DFT results

Q: What does r²SCAN give for Sr₂HfO₄ [Pbam]?
A: The electron density of states mass is 0.62 m_e, the effective density of conduction states at 300 K is 1.2e+19 per cm³, the distance to the next conduction band is 0.47 eV, the hole mass is 2.5 m_e, the hole density of states mass is 2.9 m_e and the effective density of valence states at 300 K is 1.3e+20 per cm³.

Q: What does r²SCAN give for Cu₂ZnZrS₄ [I-42m]?
A: The field gradient Vzz (Cu) is -0.63 ×10²¹ V/m², the field gradient's asymmetry (Cu) is 0.00, the quadrupole coupling size (Cu) is 3.34 MHz, the highest NQR line (Cu) is 1.67 MHz, the field gradient Vzz (Zn) is 0.11 ×10²¹ V/m² and the field gradient's asymmetry (Zn) is 0.00.

Task: estimate the r²SCAN+U result for Zn2NpO2(PO4)2 [C2/m].
Answer: sizes of spin moments (with spin-orbit coupling, Np) 0.79 μB and net spin moment (with spin-orbit coupling) 0.93 μB per formula unit

Q: What does r²SCAN give for SrMg₂In₃ [P6₃/mmc]?
A: The interband ε2 (0.5 eV) is 101, the interband ε2 (0.75 eV) is 85, the interband ε2 (1 eV) is 77, the interband ε2 (1.25 eV) is 48, the interband ε2 (1.5 eV) is 36 and the interband ε2 (2 eV) is 18.

Task: estimate the r²SCAN result for HfCoRuGa [F-43m].
Answer: mean Bader charge (Hf) 1.56 e, mean Bader charge (Co) -0.58 e, mean Bader charge (Ru) -1.15 e and mean Bader charge (Ga) 0.17 e

Task: estimate the r²SCAN result for La₂InGe [P2₁/m].
Answer: magnetisation 0.098 T and spin polarisation at Fermi level 37 %

Task: estimate the r²SCAN+SOC result for rhodium oxyhydroxide [Pmn2₁].
Answer: valence spin splitting 0.00 meV and conduction spin splitting 4 meV

Q: What does r²SCAN give for MgCoZn11 [C2/m]?
A: The mean Bader basin volume (Mg) is 6.8 Å³, the mean Bader basin volume (Co) is 14.0 Å³ and the mean Bader basin volume (Zn) is 15.2 Å³.